DFT results

1. Sc2Si4O11 [P-1], 6 GPa: r2SCAN+D3(BJ) (remark: doubtful) me* 1.21 m0